{"compound": "C6H4Br2O2Te", "space_group": "Pc", "method": "HSE06+D3", "calculated band gap [eV]": 3.2}
{"compound": "Sc3PbO", "space_group": "Pm-3m", "method": "SevenNet-l3i5 (machine-learned potential)", "bulk modulus [GPa]": 96}
{"compound": "Ga2Al5P4Bi3", "space_group": "R3m", "method": "optB86b-vdW", "remark": "doubtful: it includes the strain energy of another functional's geometry", "energy of formation [eV/atom]": -0.2}
{"compound": "Ag2HgSiSe2Te2", "space_group": "Pm", "system": "-2.4% axial strain in the [001] direction", "method": "DFT-PBEsol", "energy relative to the unstrained cell [meV/atom]": 1.997, "uniaxial stress, positive in tension [GPa]": -0.912}
{"compound": "AgLi8", "space_group": "I4/mmm", "method": "DFT-r2SCAN", "density [g/cm³]": 1.653}
{"compound": "Ag6AsPO8", "space_group": "R3", "system": "ε_biax = -4.5% in the (10-10) plane, all other strains zero", "method": "DFT-r2SCAN", "hole mass (harmonic mean over directions) [m_e]": 2.099, "mean in-plane stress, positive in tension [GPa]": -8.730}
{"compound": "RuPdSb", "space_group": "F-43m", "method": "DFT-HSE06", "calculated band gap [eV]": 0.0}
{"compound": "PbH3F2NOS", "space_group": "P-1", "system": "at 0.5 GPa", "method": "HSE06+D3", "remark": "doubtful", "hole mass (harmonic mean over directions) [m_e]": 2.501}
{"compound": "Na2O", "space_group": "R-3m", "method": "DFT-PBEsol", "elastic constant C11 [GPa]": 78.26, "elastic constant C12 [GPa]": 17.88, "elastic constant C13 [GPa]": 2.63, "elastic constant C33 [GPa]": 7.43, "elastic constant C44 [GPa]": -0.46}
{"compound": "In4BAs4Sb", "space_group": "R3m", "method": "DFT-PBEsol", "volume [Å³/atom]": 27}
{"compound": "Zr3Pt4As4", "space_group": "I-42m", "method": "HISS", "mean electron mass [m_e]": 0.32}
{"compound": "As3Se3O2", "space_group": "I4/mmm", "method": "r2SCAN+D3(BJ)", "volume [Å³/atom]": 18}